Calculations on the gas-phase dissociative electron attachment e⁻ + MoCl4(OiPr) → MoCl4 + OiPr⁻ with r²SCAN-D4//ωB97X-D3(BJ) (remark: not checked against measurements) yield a thermochemical threshold energy at 0 K of 0.80 eV.